At the r2SCAN meta-GGA level, HfCo2Ir [P4/mmm] shows a 400–700 nm absorption cross section per volume of a sphere in water in the small-particle limit of 8.4 μm²/μm³ and a 700–1350 nm absorption cross section per volume of a sphere in water in the small-particle limit of 3.5 μm²/μm³.
According to r2SCAN meta-GGA, tetragonal ZrRhIrIn intermetallic [I-4m2] has a 400–700 nm absorption cross section per volume of a sphere in water in the small-particle limit of 12 μm²/μm³ and a 700–1350 nm absorption cross section per volume of a sphere in water in the small-particle limit of 4.3 μm²/μm³.
According to r2SCAN meta-GGA, orthorhombic Y4PdSn3 intermetallic [Pmm2] has a 400–700 nm absorption cross section per volume of a sphere in water in the small-particle limit of 18 μm²/μm³ and a 700–1350 nm absorption cross section per volume of a sphere in water in the small-particle limit of 7.1 μm²/μm³.
At the r2SCAN meta-GGA level, rhombohedral ScPtAl4Ge2 (scandium platinum aluminum germanide) [R-3m] shows a 400–700 nm absorption cross section per volume of a sphere in water in the small-particle limit of 13 μm²/μm³ and a 700–1350 nm absorption cross section per volume of a sphere in water in the small-particle limit of 4.8 μm²/μm³.
At the r2SCAN meta-GGA level, hexagonal Hf3Pd2PtAl3 intermetallic [P-6] shows a 400–700 nm absorption cross section per volume of a sphere in water in the small-particle limit of 13 μm²/μm³ and a 700–1350 nm absorption cross section per volume of a sphere in water in the small-particle limit of 3.7 μm²/μm³.
At the r2SCAN meta-GGA level, Sc4IrAl12 [Im-3m] shows a 400–700 nm absorption cross section per volume of a sphere in water in the small-particle limit of 13 μm²/μm³ and a 700–1350 nm absorption cross section per volume of a sphere in water in the small-particle limit of 4.4 μm²/μm³.
At the r2SCAN meta-GGA level, tetragonal Y2PdCu4Ga3 intermetallic [P-4m2] shows a 400–700 nm absorption cross section per volume of a sphere in water in the small-particle limit of 30 μm²/μm³ and a 700–1350 nm absorption cross section per volume of a sphere in water in the small-particle limit of 3.0 μm²/μm³.
At the r2SCAN+rVV10 level, tetragonal LaSnTe (lanthanum tin telluride) [I4/mmm] shows a 400–700 nm absorption cross section per volume of a sphere in water in the small-particle limit of 16 μm²/μm³ and a 700–1350 nm absorption cross section per volume of a sphere in water in the small-particle limit of 8.2 μm²/μm³.
At the r2SCAN meta-GGA level, Ca3MgZn8 [R3m] shows a 400–700 nm absorption cross section per volume of a sphere in water in the small-particle limit of 14 μm²/μm³ and a 700–1350 nm absorption cross section per volume of a sphere in water in the small-particle limit of 3.2 μm²/μm³.
According to r2SCAN meta-GGA, hexagonal Nb2Fe3Sn intermetallic [P63/mmc] has a 400–700 nm absorption cross section per volume of a sphere in water in the small-particle limit of 13 μm²/μm³ and a 700–1350 nm absorption cross section per volume of a sphere in water in the small-particle limit of 4.6 μm²/μm³.
At the r2SCAN meta-GGA level, VGe2 [I4/mcm] shows a 400–700 nm absorption cross section per volume of a sphere in water in the small-particle limit of 9.2 μm²/μm³ and a 700–1350 nm absorption cross section per volume of a sphere in water in the small-particle limit of 4.4 μm²/μm³.
According to r2SCAN meta-GGA, orthorhombic WPdB (tungsten palladium boride) [Cmcm] has a 400–700 nm absorption cross section per volume of a sphere in water in the small-particle limit of 12 μm²/μm³ and a 700–1350 nm absorption cross section per volume of a sphere in water in the small-particle limit of 3.8 μm²/μm³.